First-principles data

HfSTe, bismuth-for-tellurium substitution (Bi_Te) in a sheet, 8.33% Bi-doped | LDA | electronic DOS in a window of about ±0.4 eV centered on the Fermi energy 0.264 states/eV per atom
Cu2WS2Se2 [Cmm2] | optB88-vdW | electron band mass 1.01 m₀
SiGeO4 [Cmmm], (100) facet, 12.3 Å slab | HSE06@PBE | electron affinity 5.00 eV
Hf4SiCN2 [C2/m], neutral silicon-on-nitrogen antisite (Si_N), calculated in a cell of 24 atoms | PBE | electronic DOS in a window of about ±0.4 eV centered on the Fermi energy 0.352 states/eV per atom